DFT results

Formula	Symmetry	Case	Functional	Remark	Result
BaNb2O6	Pbam	-	PBEsol	-	lowest zone-centre optic mode frequency (negative when imaginary) 37.85 cm⁻¹; one-third of the trace of the high-frequency dielectric tensor 5.399; polarization-averaged long-wavelength refractive index 2.324
MgGa2GeN4	I-42m	-	PET-OMat-S (machine-learned potential)	-	lowest zone-centre optic mode frequency (negative when imaginary) 196.6 cm⁻¹
ordered Ta₀.₅Nb₀.₅Si₂	#8	-	PET-MAD-S 1.6 (machine-learned potential)	-	lowest zone-centre optic mode frequency (negative when imaginary) 113.8 cm⁻¹
ordered Sn₀.₂₅Ge₀.₆₂₅Si₀.₁₂₅	#156	-3% axial strain in the [0001] direction	r²SCAN	-	lowest zone-centre optic mode frequency (negative when imaginary) 41.94 cm⁻¹
Hf3C2N	P-3m1	+3.6% shear strain between [0001] and [1-100]	PBEsol	-	lowest zone-centre optic mode frequency (negative when imaginary) 102.2 cm⁻¹
ordered Sn₀.₅Si₀.₅S₂	#82	-	r²SCAN	-	lowest zone-centre optic mode frequency (negative when imaginary) 95.31 cm⁻¹; directionally averaged lattice thermal conductivity κL at 300 K 5.330 W m⁻¹ K⁻¹; κL (⊥ c, 300 K) 4.584 W m⁻¹ K⁻¹; mean κ_lat of the monoisotopic crystal at T = 300 K 5.437 W m⁻¹ K⁻¹
CoLa₃Sn	#221	biaxially strained by +1.6% in the (111) plane, cell otherwise fixed	r²SCAN	-	lowest zone-centre optic mode frequency (negative when imaginary) 58.13 cm⁻¹
SrTiF6	R-3m	-	SOGGA	-	lowest zone-centre optic mode frequency (negative when imaginary) -40.58 cm⁻¹; one-third of the trace of the high-frequency dielectric tensor 2.687; polarization-averaged long-wavelength refractive index 1.639; optical anisotropy Δn (ne − no) 0.045
Cu₂GaMg	#123	[100]–[001] shear strain: +1.2%	r²SCAN	-	lowest zone-centre optic mode frequency (negative when imaginary) 90.54 cm⁻¹
PtTa	#123	-	r²SCAN	-	lowest zone-centre optic mode frequency (negative when imaginary) 114.6 cm⁻¹
Ca6Te2S3Se	C2	-	r²SCAN	-	lowest zone-centre optic mode frequency (negative when imaginary) 91.33 cm⁻¹; one-third of the trace of the high-frequency dielectric tensor 5.165; polarization-averaged long-wavelength refractive index 2.273
AgCNO	#63	(010) biaxial strain, ε = +1.6%	rVV10	-	lowest zone-centre optic mode frequency (negative when imaginary) 26.57 cm⁻¹
Co3NiGeSi3	R3	-	PBEsol	-	lowest zone-centre optic mode frequency (negative when imaginary) 170.2 cm⁻¹
AuF₂Na	#194	-	PET-MAD-S 1.6 (machine-learned potential)	-	lowest zone-centre optic mode frequency (negative when imaginary) -55.97 cm⁻¹
Nb3V2Cr	Cmmm	+3.6% biaxial strain in the (001) plane	r²SCAN	-	lowest zone-centre optic mode frequency (negative when imaginary) 117.7 cm⁻¹
GaLi₂O₄Sc	#82	at the lattice parameters of Li₂GaAlO₄	PBEsol	-	lowest zone-centre optic mode frequency (negative when imaginary) 208.0 cm⁻¹
ordered In₀.₂₅Al₀.₇₅N	#156	+3% axial strain in the [0001] direction	PBEsol	-	lowest zone-centre optic mode frequency (negative when imaginary) 94.14 cm⁻¹; directionally averaged lattice thermal conductivity κL at 300 K 86.55 W m⁻¹ K⁻¹; κL (⊥ c, 300 K) 109.4 W m⁻¹ K⁻¹; κL,c(300 K) 40.85 W m⁻¹ K⁻¹; mean κ_lat of the monoisotopic crystal at T = 300 K 86.98 W m⁻¹ K⁻¹
Ir₇NiTa₄	#12	(001) biaxial strain, ε = -2%	PBEsol	-	lowest zone-centre optic mode frequency (negative when imaginary) 58.19 cm⁻¹
AlSe₃TeTlZn	#1	biaxially strained by -1.5% in the (001) plane, cell otherwise fixed	B3LYP	-	lowest zone-centre optic mode frequency (negative when imaginary) 58.60 cm⁻¹
CoN	#216	-4.5% axial strain in the [110] direction	PET-OMAD-S (machine-learned potential)	-	lowest zone-centre optic mode frequency (negative when imaginary) 612.4 cm⁻¹
ordered Ga₀.₂₅Sc₀.₂₅In₀.₅N	#8	(100) biaxial strain, ε = +1%	HSE06	-	lowest zone-centre optic mode frequency (negative when imaginary) 77.42 cm⁻¹
Br₂Cl₂Cs₂Pt	#25	(001) biaxial strain, ε = -1%	PBEsol	-	lowest zone-centre optic mode frequency (negative when imaginary) 50.57 cm⁻¹; one-third of the trace of the high-frequency dielectric tensor 2.902; polarization-averaged long-wavelength refractive index 1.704
Ge₂Pt	#225	-	BEEF-vdW	-	lowest zone-centre optic mode frequency (negative when imaginary) 148.6 cm⁻¹
ZrTe2S6	C2/m	-3% biaxial strain in the (001) plane, other dimensions held	PET-OMat-S+D3(BJ) (machine-learned potential)	-	lowest zone-centre optic mode frequency (negative when imaginary) 51.11 cm⁻¹
β-Sn	#141	(100) biaxial strain, ε = -0.8%	PBEsol	-	lowest zone-centre optic mode frequency (negative when imaginary) 42.73 cm⁻¹
CuO₄Pb₂	#139	-	HSE06	-	lowest zone-centre optic mode frequency (negative when imaginary) -64.46 cm⁻¹
ordered Cd₀.₅Hg₀.₅S	#122	biaxially strained by +1.5% in the (100) plane, cell otherwise fixed	HSE06	-	lowest zone-centre optic mode frequency (negative when imaginary) 36.20 cm⁻¹
Ag₂CuSiTe₄	#121	+1% axial strain in the [001] direction	r²SCAN	-	lowest zone-centre optic mode frequency (negative when imaginary) 46.99 cm⁻¹
MnSi2	I4/mcm	-	HSE06	-	lowest zone-centre optic mode frequency (negative when imaginary) -62.20 cm⁻¹
Ga₂La₂O₂SSe₃	#26	-	PBEsol	-	lowest zone-centre optic mode frequency (negative when imaginary) 54.69 cm⁻¹
InLaN₃Sc	#44	-	PET-OMat-S+D3(BJ) (machine-learned potential)	doubtful: it relaxed to a cell whose proportions differ from the given one's by over 8%	lowest zone-centre optic mode frequency (negative when imaginary) 99.68 cm⁻¹
S₃SeVZr	#156	at the lattice parameters of ZrSnS₃Se	r2SCAN+rVV10	-	lowest zone-centre optic mode frequency (negative when imaginary) -158.3 cm⁻¹